| Formula | Theory | Remark | ΔE of reaction with adsorbates at infinite separation [eV] |
|---|---|---|---|
| the reaction CHCHCHCHC(C)O* + O* → CCHCHCHC(C)O* + OH* on Ir(211) | rev-vdW-DF2 | not checked against measurements | 0.13 |
| AlHI2* → AlHI* + I* on the Al-terminated Al3Ti(110) surface | optB88-vdW//rev-vdW-DF2 | this method puts whole depositions too far uphill | 0.24 |